At the PBE0-D3(BJ)/SMD//B3LYP-D4 level, HF-induced Si–N scission of Si(OSiH3)(NH2)2-NHSiH3 (SiON cluster model) in water (3 further explicit waters, etchant at 1 mol/L, associative path) (remark: this method missed its lab check; probably overstates the barrier, as another protonated group would leave first; ωB97M-V's Si-N barriers are far below those from measured etch rates) shows an overall free-energy barrier ΔG‡ (25 °C, largest climb from the reactants or any earlier minimum) of 61.8 kJ/mol and a per-bond log10 TST rate (rate in s⁻¹) for 1 M etchant at T = 25 °C of 2.0.

According to ωB97M-V/SMD//B3LYP-D4, Ge–Si bond cleavage in Ge(SiH3)(OH)2-SiH3 (a cluster model of SiGe) by F⁻ in aqueous solution (1 further explicit water, etchant at 1 mol/L, associative path) (remark: this method missed its lab check; with so few waters the separated reactants lie too high, so the etchant seems too reactive; ωB97M-V's barriers for Ge and SiGe are far above those from measured etch rates) has an overall free-energy barrier ΔG‡ (25 °C, largest climb from the reactants or any earlier minimum) of 91.9 kJ/mol, a per-bond log10 TST rate (rate in s⁻¹) for 1 M etchant at T = 25 °C of -3.3 and a log10 of the dilute-limit bimolecular TST rate constant per bond in M⁻¹ s⁻¹ at 25 °C of -2.4.

According to ωB97M-V/C-PCM//B3LYP-D4, the aqueous oxidation of the Si-H bond of Si(GeH3)F2-H (a cluster model of SiGe) by HO2⁻ (3 further explicit waters, etchant at 1 mol/L, multistep oxidation) (remark: this method missed its lab check; probably too high, as this functional overestimates saddles with a long O-O bond) has an overall free-energy barrier ΔG‡ (25 °C, largest climb from the reactants or any earlier minimum) of 80.9 kJ/mol and a per-bond log10 TST rate (rate in s⁻¹) for 1 M etchant at T = 25 °C of -1.4.

According to LC-ωPBE-D3(BJ)/SMD//B3LYP-D4, the aqueous cleavage of the W-O bond of WO2(OH)-OWO2OH (a cluster model of WO3) by F⁻ (3 further explicit waters, etchant at 1 mol/L, a path on which the metal first binds the new group) (remark: this method missed its lab check; the metal has fewer neighbors than in many solids, so may react far more easily than its film; the metal may hold too few waters; ωB97M-V's barriers on metals are below measured ones; forms with a further bridge, which can be much lower, were left out) has an overall free-energy barrier ΔG‡ (25 °C, largest climb from the reactants or any earlier minimum) of 38.6 kJ/mol and a per-bond log10 TST rate (rate in s⁻¹) for 1 M etchant at T = 25 °C of 6.0.

According to ωB97M-V/SMD//B3LYP-D4, the aqueous Si-Si bond oxidation reaction Si(SiH3)2(OH)-SiH3 + H2O2 (cluster model of silicon) (1 further explicit water, etchant at 1 mol/L, an alternative to the lowest path found, one-step oxidation) (remark: this method missed its lab check; probably too high, as this functional overestimates saddles with a long O-O bond) has an overall free-energy barrier ΔG‡ (25 °C, largest climb from the reactants or any earlier minimum) of 136.7 kJ/mol.

According to PBE0-D3(BJ)/SMD//B3LYP-D4, the aqueous Si-Si cleavage reaction between HF and the SiH2(OH)-SiH(SiH3)2 cluster model of silicon (3 further explicit waters, etchant at 1 mol/L, associative path) (remark: this method missed its lab check) has an overall free-energy barrier ΔG‡ (25 °C, largest climb from the reactants or any earlier minimum) of 70.9 kJ/mol and a per-bond log10 TST rate (rate in s⁻¹) for 1 M etchant at T = 25 °C of 0.4.

According to DLPNO-CCSD(T)/CBS//B3LYP-D4 plus ωB97M-V/SMD solvation, HF2⁻ attack on cluster-modeled low-k organosilicate (Si(CH3)2(OH)-CH3) in water with Si-C bond rupture (3 further explicit waters, etchant at 1 mol/L, direct path with no adduct) (remark: this method missed its lab check; B3LYP-D4 and ωB97M-V disagree, so the saddle may be misplaced) has an overall free-energy barrier ΔG‡ (25 °C, largest climb from the reactants or any earlier minimum) of 166.6 kJ/mol and a per-bond log10 TST rate (rate in s⁻¹) for 1 M etchant at T = 25 °C of -16.4.

At the LC-ωPBE-D3(BJ)/SMD//B3LYP-D4 level, Si–Sn bond cleavage in SiF3-SnH3 (a cluster model of SiGeSn) by F⁻ in aqueous solution (3 further explicit waters, etchant at 1 mol/L, associative path) (remark: this method missed its lab check; rough, as its top isn't a saddle) shows an overall free-energy barrier ΔG‡ (25 °C, largest climb from the reactants or any earlier minimum) of 31.7 kJ/mol and a per-bond log10 TST rate (rate in s⁻¹) for 1 M etchant at T = 25 °C of 7.2.

According to LC-ωPBE-D3(BJ)/SMD//B3LYP-D4, the aqueous cleavage of the Si-C bond of Si(OH)3-C≡CH (a cluster model of a low-k film, as made or after a plasma) by HF2⁻ (3 further explicit waters, etchant at 1 mol/L, an alternative to the lowest path found, associative path) (remark: this method missed its lab check) has an overall free-energy barrier ΔG‡ (25 °C, largest climb from the reactants or any earlier minimum) of 75.0 kJ/mol.

At the ωB97M-V/SMD//B3LYP-D4 level, the aqueous cleavage of the Si-C bond of Si(OH)3-CH3 (a cluster model of a low-k organosilicate) by HF2⁻ (3 further explicit waters, etchant at 1 mol/L, associative path) (remark: this method missed its lab check; B3LYP-D4 and ωB97M-V disagree, so the saddle may be misplaced) shows an overall free-energy barrier ΔG‡ (25 °C, largest climb from the reactants or any earlier minimum) of 148.9 kJ/mol, a per-bond log10 TST rate (rate in s⁻¹) for 1 M etchant at T = 25 °C of -13.3 and a log10 of the dilute-limit bimolecular TST rate constant per bond in M⁻¹ s⁻¹ at 25 °C of -13.3.

At the r²SCAN-D4/SMD//B3LYP-D4 level, the aqueous cleavage of the Si-C bond of Si(OH)3-C2H5 (a cluster model of a low-k film, as made or after a plasma) by OH⁻ (3 further explicit waters, etchant at 1 mol/L, associative path) (remark: this method missed its lab check) shows an overall free-energy barrier ΔG‡ (25 °C, largest climb from the reactants or any earlier minimum) of 134.7 kJ/mol and a per-bond log10 TST rate (rate in s⁻¹) for 1 M etchant at T = 25 °C of -10.8.

At the LC-ωPBE-D3(BJ)/SMD//B3LYP-D4 level, Ti–O bond cleavage in Ti(OH)3-OTi(OH)3 (a cluster model of TiO2) by H3PO4 in aqueous solution (3 further explicit waters, etchant at 1 mol/L, a path on which the metal first binds the new group) (remark: this method missed its lab check; rough, as its top isn't a saddle; B3LYP-D4 and ωB97M-V disagree, so the saddle may be misplaced; the metal has fewer neighbors than in many solids, so may react far more easily than its film; the metal may hold too few waters; ωB97M-V's barriers on metals are below measured ones; forms with a further bridge, which can be much lower, were left out) shows an overall free-energy barrier ΔG‡ (25 °C, largest climb from the reactants or any earlier minimum) of 40.9 kJ/mol and a per-bond log10 TST rate (rate in s⁻¹) for 1 M etchant at T = 25 °C of 5.6.